| formula | symmetry | system | functional | magnetic moment [μ_B/atom] |
|---|---|---|---|---|
| siderite (FeCO3) | R-3c | - | LAK | 0.80 |
| Sr2ZrRuO6 | I4/m | -2.4% biaxial strain in the (100) plane | PBE | 0.20 |